Simulation summary

When rhombohedral Mg2TiGeO6 in R3, no. 146 is calculated with DFT (PBE), the cell volume per atom is 10.3 A^3/atom.